Calculated properties

## α-cristobalite SiO2(101) with 4.9 single silanols per nm², band of the O-H stretch of weakly hydrogen-bonded OH bonded to Si (one mode per cell) at the reacting site after the step Ga-O-H* + HfCl4 → Ga-O-HfCl3* + HCl (earlier: GaMe3 binds at O-H and loses Me as CH4, then H2O replaces the grafted group's Me with OH, releasing CH4 (twice)), 1.6 nm² cell
PBEsol results
remark: such values missed their lab check in r2SCAN+rVV10; another conformer than in r2SCAN+rVV10; the product may have lower forms
harmonic frequency: 3461 cm⁻¹

## Cu (Fm-3m), Ag-S pair (Ag on Cu's site and S on Cu's site), 108-atom host supercell
r²SCAN results
remark: this method missed its lab check on indium's pairs in Cu and Ag
binding energy (most stable structure identified, positive for attraction and negative for repulsion): 0.045 eV